Computed values

HfCl4 adsorbed on a-Si3N4 with 4.3 F/nm² and 4.3 NH/nm² (A = 1.16 nm² per cell) was studied in transition-state theory on ωB97M-V//r2SCAN+rVV10 (remark: not checked against measurements; one patch of a glass that a learned potential made; the slab has a lower form), where its kB T² d ln k_des/dT for molecular desorption at 250 °C equals 0.96 eV, its log10(k_des/s⁻¹) for molecular desorption at 150 °C equals 5.3, its log10(k_des/s⁻¹) for molecular desorption at 250 °C equals 7.5, its log10(k_des/s⁻¹) for molecular desorption at 350 °C equals 9.0 and its log10(k_des/s⁻¹) for molecular desorption at 450 °C equals 10.0.
the gas-phase reaction SiMe3(OEt) + NH3 → SiMe3(NH2) + EtOH was studied in ωB97M(2)//PBE0-D3(BJ) (remark: not checked against measurements), where its ΔH_298K for the reaction equals 51.7 kJ mol⁻¹.
Within r2SCAN on r2SCAN+rVV10 geometries, a surface Ru atom (bonded to H, O and 9 Ru; 1.1 Å below the adsorbate-free surface's top heavy atom; one of 2 alike) beside reacted PH3 (split into PH2 (on Ru) and H (on Ru)) on Ru(0001)-p(2×2)-O (θ = 1/4, hcp sites) (adsorbate coverage of 0.99 per nm²) (remark: other products may be lower) is found to have a ground-state Bader charge of Ru of 0.27 e and a Bader charge on Ru in the core-hole state, including the charge of the hole of -0.05 e.
A Zn atom (bonded to 4 O; to 5 O without the defect; 2.67 Å from the defect) at an O vacancy (charge +2; the missing O was bonded to 2 In and 2 Zn; nearest metals In at 2.2 Å, In at 2.4 Å, Zn at 2.7 Å, Zn at 2.9 Å and Zn at 3.1 Å) in amorphous InGaZnO4 cooled from the melt at 270 K/ps was studied in LAK on r2SCAN geometries (remark: such values missed their lab check; a learned potential made the glass), where its zinc-67 quadrupolar coupling C_Q equals -14.2 MHz.
the O–Os pair (neutral atoms, isolated) (ΔE = E_pair − ΣE_atom, lowest electronic state identified) was studied in scalar-relativistic PBE0 (remark: not checked against measurements; lacks spin-orbit coupling, which matters here), where its pair potential V(r) at r = 1.4 Å equals -2.784 eV and its pair potential V(r) at r = 1.5 Å equals -4.426 eV.
An In atom (bonded to 6 O; 3.50 Å from the defect) at interstitial H (charge -1; as H on metal; nearest metals Ga at 1.7 Å, Zn at 1.8 Å, Ga at 2.2 Å, Ga at 2.6 Å and In at 3.5 Å) in a-In–Ga–Zn–O with cation ratio In:Ga:Zn = 1:3:6 was studied in HSE06 on r2SCAN geometries (remark: such values missed their lab check, which had only other elements; a learned potential made the glass; usually not the lowest form at this charge), where its QCC C_Q for In-115 equals -316 MHz.
A Zn atom (bonded to 4 O; to 3 O without the defect; 3.58 Å from the defect) at interstitial H (charge -1; as H on metal; nearest metals In at 1.8 Å, In at 1.9 Å, Zn at 3.1 Å, In at 3.3 Å and Ga at 3.3 Å) in a-In–Ga–Zn–O with cation ratio In:Ga:Zn = 4:1:1 was studied in DFT-r2SCAN (remark: such values missed their lab check; a learned potential made the glass; usually not the lowest form at this charge), where its zinc-67 quadrupolar coupling C_Q equals -17.5 MHz and its asymmetry ηQ of the quadrupole coupling tensor equals 0.24.
CH2CH* → C2H2* + H* on the Si-terminated TaSi2(10-12) surface was studied in RPBE//rev-vdW-DF2 (remark: not checked against measurements), where its ΔE_rxn (species adsorbed separately) equals 0.09 eV.
Si on Rh's site in Rh2Si [Pnma] (site of multiplicity 4 and symmetry .m., lowest such form found) was studied in RPBE + dilute-defect thermodynamics with r2SCAN vibrations (remark: not checked against measurements), where its base-10 logarithm of the equilibrium number of defects per lattice site at 400 °C in the stoichiometric compound equals -16.8, its log₁₀ of the thermal-equilibrium defect concentration per lattice site at 400 °C for an 0.2 at.% Rh excess equals -24.1 and its log₁₀ of the thermal-equilibrium defect concentration per lattice site at 400 °C for an 0.2 at.% Si excess equals -2.8.
An In atom (bonded to 5 O; 3.96 Å from the defect) at interstitial H (charge +1; as a hydroxyl; nearest metals In at 2.5 Å, In at 2.7 Å, In at 2.7 Å, Zn at 2.8 Å and Zn at 3.0 Å) in a-In–Ga–Zn–O with cation ratio In:Ga:Zn = 5:1:6 was studied in HSE06 on r2SCAN geometries (remark: such values missed their lab check, which had only other elements; a learned potential made the glass), where its QCC C_Q for In-115 equals 168 MHz.
a 4-atom Au cluster on bare θ-TaN(0001), ending in Ta (lowest heaped or upright form) was studied in DFT-PBEsol, where its r_min(Au-Au) within the cluster equals 2.72 Å, its nearest-neighbour distance to surface Ta equals 2.69 Å, its overall charge state of the cluster from Bader charge analysis equals -1.97 e, its Hirshfeld-partitioned net spin moment on the supported cluster equals 0.0 Bohr magnetons and its E_adh, frozen free-cluster reference (positive = bound) equals 11.61 eV.
Within r2SCAN ΔSCF, an In atom (with a share of the trapped electrons; neighbours O at 2.17, 2.23, 2.24 and 2.25 Å; nearest metal Zn at 2.64 Å; 3.34 Å from the defect) at interstitial H (charge -1; as a hydroxyl; nearest metals Zn at 2.4 Å, Zn at 2.5 Å, In at 2.5 Å, In at 2.9 Å and In at 3.3 Å) in a-In–Ga–Zn–O with cation ratio In:Ga:Zn = 5:1:3 (remark: not checked against measurements; a learned potential made the glass; it may ionize in a larger cell; metals trap two of the electrons, and in HSE06 such forms are almost never as stable as charge +1; includes a lasting rearrangement of the glass; without the cell's charged background, about 0.2 eV higher per unit of positive charge) is found to have an In 3d core-level binding energy shift relative to the In average in the defect-free film of -0.35 eV.
S_Co in CoSi(100) (Co/Si-terminated, site depth 4.3 Å) (S displaced from the lattice site after relaxation) was studied in rev-vdW-DF2, where its h_S above the clean-surface top atomic plane equals -3.35 Å, its shift of S from its lattice site equals 1.03 Å, its distance from the sulfur atom to its nearest cobalt neighbor equals 2.19 Å, its distance from the sulfur atom to its nearest silicon neighbor equals 2.30 Å, its Bader charge on S equals -0.97 e and its largest atomic displacement in the host lattice equals 1.20 Å.
Within RPBE on r2SCAN+rVV10 geometries, a shorted capacitor of polar (Pca21) Hf0.5Zr0.5O2 (001) between Ti-ended TiN(111) electrodes (8 cation planes thick, ordered alloy, rock-salt TiN strained to fit the film, abrupt single-domain model, polarization counted from cubic fluorite, with 1 O removed for each outermost cation at its top interface) (remark: not checked against measurements; a band edge is near the Fermi level in r2SCAN+rVV10, so carriers may spill into the film) is found to have a ferroelectric modulation of the two-interface mean electron barrier (P↑ minus P↓) of -0.27 eV.
Within RPBE-D3//r2SCAN+rVV10, hexafluorobutadiene adsorbed on bare Si(100), with buckled dimers (p(2×2)) (coverage 0.85 per nm², intact) (remark: the same calculation in r2SCAN+rVV10 missed its lab check) is found to have an E_slab+ads − E_slab − E_ads,free of -2.34 eV.
the reaction Mo(N(CH3)2)2* → Mo(CH3NCH2)(N(CH3)2)* + H* on Si-terminated hexagonal MoSi2(10-11) was studied in RPBE//rev-vdW-DF2 (remark: the barrier may be too low, as DFT didn't follow the whole path), where its energy barrier for the surface reaction from the adsorbed initial state equals 0.77 eV.
HfI4 adsorbed on SiOCH model surface of methylated a-SiO2 (2.8 Si-CH3/nm², 1.4 OH/nm²) (A = 1.45 nm² per cell) was studied in rev-vdW-DF2//r2SCAN+rVV10 (remark: not checked against measurements; one patch of a glass that a learned potential made; the slab may have a lower form), where its adsorption energy for molecular (undissociated) adsorption, negative if favorable equals -0.74 eV.
Within ωB97X-D3(BJ), gaseous InHMe2 (name: hydridodimethylindium) is found to have a centre-to-ligand In–H distance of 1.731 Å, a centre-to-ligand In–C distance of 2.151 Å, a C-In-C bond angle of 120 degrees, a minimum bond angle θ(C–In–H) of 119 degrees and a maximum C-In-H angle of 121 degrees.
A zinc-site vacancy adjacent to interstitial hydrogen in wurtzite zinc oxide (charge 0, spin 1/2, about C1 symmetry, nucleus: Zn with 4 O at 1.94 to 2.00 Å, 2.0 Å from the atom with the most spin, the lower in isotropic coupling's size of 2 such) was studied in DD-PBE0 on HSE06 geometries, where its CQ(⁶⁷Zn) equals 17.1 MHz and its atomic spin population (Voronoi partitioning) equals 0.005 electrons.
The non-dissociated 60° dislocation in gallium antimonide (GaSb) [F-43m] (Burgers vector 1/2⟨110⟩, line along ⟨110⟩, glide plane (111), core structure: Ga core: glide set, with a 5/7 ring and a single period; Sb core: glide set, with a 5/7 ring and its core atoms paired along the line, dipole array with cores 21 Å apart) was studied in DFT-r2SCAN (remark: not checked against measurements), where its d_min(Ga-Sb) at the Ga core equals 2.58 Å, its longest Ga–Sb bond length in the Ga dislocation core equals 2.84 Å and its length of the Ga-Ga bond at the Ga dislocation core equals 2.43 Å.
Within r2SCAN+rVV10, rock salt AlN with Mg on 12.5% of the cation sites and Hf on 12.5% of the cation sites (stress-free, one quasi-random Al36Mg6Hf6N48 cell) (remark: not checked against measurements) is found to have a unit-cell dimension a of 4.157 Å.
the P–Mn pair (neutral atoms, isolated) (lowest electronic state obtained, classical binary collision, repulsive part of the potential only, energy in the centre-of-mass frame) was studied in scalar-relativistic r2SCAN (remark: not checked against measurements), where its momentum transfer cross-section σmt at a collision energy of 100 eV equals 2.98 Å², its momentum transfer cross-section σmt at a collision energy of 300 eV equals 1.80 Å², its momentum transfer cross-section σmt at a collision energy of 1000 eV equals 0.869 Å² and its momentum transfer cross-section σmt at a collision energy of 3000 eV equals 0.395 Å².
An O atom (bonded to 3 Ga; 3.20 Å from the defect) at an O vacancy (charge +2; the missing O was bonded to 2 Ga; nearest metals Ga at 2.4 Å, Ga at 2.7 Å, Ga at 3.0 Å, Ga at 3.3 Å and Ga at 3.5 Å) in a-Ga2O3 was studied in HSE06 on r2SCAN geometries (remark: such values missed their lab check; a learned potential made the glass), where its ¹⁷O NMR quadrupolar coupling parameter C_Q equals 4.67 MHz.
Within DFT-HSE06, carbon on the aluminum site adjacent to an aluminum-site vacancy in corundum (alumina) (charge -1, spin 1/2, about C1 symmetry, nucleus: Al with 6 O at 1.84 to 1.98 Å, 1.87 Å from the atom with the most spin) (remark: the isotropic part lacks core polarization) is found to have a principal ²⁷Al hyperfine coupling of smallest magnitude of -16.4 MHz, an intermediate-magnitude principal value of the ²⁷Al hyperfine tensor of -20.4 MHz and a ²⁷Al principal hyperfine constant Aii (largest in magnitude) of -20.7 MHz.